Ruddlesden-Popper Ba2ZrO4 (space group I4/mmm), Sb substituting for Zr, 1 in 5; MACE-MPA-0 (machine-learned potential); ΔE_sub: 5.6 eV
Ti2SiGe (space group Pmmm, orthorhombic), In incorporated on the Si sublattice, 1 of 8 replaced; AM05 (remark: doubtful: it includes the strain energy of another functional's geometry); ΔE_sub: 1.3 eV
IrPtO4 (space group P-421m, tetragonal), N incorporated on the O sublattice (next to 1 Ir and 2 Pt), 1 of 16 replaced; DFT-PBE; ΔE_sub: 1.9 eV
W4Se5Te3 (space group P3m1, trigonal), Nb incorporated on the W sublattice (site 2 of 4), 1 of 12 replaced; PET-OMat-S+D3(BJ) (machine-learned potential); ΔE_sub: -1.2 eV
Fe3PtPdNi (space group Amm2, orthorhombic), Ru incorporated on the Fe sublattice (next to 4 Fe, 2 Ni, 2 Pd and 4 Pt), 1 of 18 replaced; SevenNet-l3i5 (machine-learned potential); ΔE_sub: 1.5 eV
In7GaAs8 (space group Pmm2, orthorhombic), Se incorporated on the As sublattice (site 5 of 6), 1 of 16 replaced; PBEsol+D3(BJ) (remark: doubtful: it includes the strain energy of another functional's geometry); ΔE_sub: 0.0 eV
Pb5SeTe4 (space group Fmmm, orthorhombic), Ag incorporated on the Pb sublattice (next to 4 Se and 2 Te), 1 of 15 replaced; vdW-DF-C09 (remark: doubtful: it includes the strain energy of another functional's geometry); ΔE_sub: 2.1 eV
Na4HgP2 (space group R-3m), Ge substituting for P, 1 in 8; LAK (remark: doubtful: it includes the strain energy of another functional's geometry); ΔE_sub: 1.9 eV
LiC (space group Immm, orthorhombic), Na incorporated on the Li sublattice, 1 of 16 replaced; DFT-PBE (remark: doubtful: it includes the strain energy of another functional's geometry); ΔE_sub: 0.8 eV
GaAlAs2 (space group P3m1), Mg substituting for Al (site 3 of 3), 1 in 9; MACE-MPA-0 (machine-learned potential); ΔE_sub: 0.5 eV
TiMoS4 (space group P-6m2, hexagonal), Bi incorporated on the Mo sublattice, 1 of 4 replaced; rev-vdW-DF2; ΔE_sub: 5.2 eV
TiZrCN (space group R3m, rhombohedral), B incorporated on the C sublattice, 1 of 7 replaced; DFT (r2SCAN); ΔE_sub: 1.1 eV
Si3Ge5 (space group P-43m), Bi substituting for Ge (next to 4 Ge), 1 in 20; PET-MAD-S 1.6 (machine-learned potential); ΔE_sub: 1.3 eV
InAlNSb (space group R3m), O substituting for N, 1 in 7; DFT-PBE (remark: doubtful: it includes the strain energy of another functional's geometry); ΔE_sub: -2.3 eV
SrB6 (space group Pm-3m, cubic), Na incorporated on the Sr sublattice, 1 of 8 replaced; SCAN (remark: doubtful: it includes the strain energy of another functional's geometry); ΔE_sub: 2.7 eV
Cs2LiInCl4 (space group P4mm, tetragonal), Se incorporated on the Cl sublattice (next to 1 Li), 1 of 16 replaced; DFT-PBEsol; ΔE_sub: 3.5 eV
Al2NP (space group R3m, rhombohedral), In incorporated on the Al sublattice (4-fold site), 1 of 14 replaced; PBEsol+D3 (remark: doubtful: it includes the strain energy of another functional's geometry); ΔE_sub: 2.0 eV
Li3TlTe3 (space group Pm-3m, cubic), Cd incorporated on the Tl sublattice, 1 of 4 replaced; DFT-PBEsol (remark: doubtful); ΔE_sub: -0.2 eV
HfSn3O8 (space group Pmmm), Zr substituting for Sn (site 2 of 3), 1 in 6; DFT (r2SCAN); ΔE_sub: -5.3 eV
beta-MoSi2, Nb incorporated on the Mo sublattice, 1 of 9 replaced; DFT (r2SCAN); ΔE_sub: -0.2 eV
3C-SiC, Bi incorporated on the Si sublattice, 1 of 27 replaced; DFT-PBEsol (remark: doubtful: it includes the strain energy of another functional's geometry); ΔE_sub: 5.8 eV
TaNbO5 (space group Pm, monoclinic), Zr incorporated on the Nb sublattice, 1 of 4 replaced; PET-MAD-S 1.6 (machine-learned potential); ΔE_sub: -0.3 eV
alpha-Si3N4, C incorporated on the N sublattice (site 2 of 4), 1 of 16 replaced; MACE-MPA-0 (machine-learned potential); ΔE_sub: 2.8 eV
CuInS2 (space group P63/mmc, hexagonal), Cd incorporated on the Cu sublattice, 1 of 8 replaced; r²SCAN+rVV10 (remark: doubtful: it includes the strain energy of another functional's geometry); ΔE_sub: 0.7 eV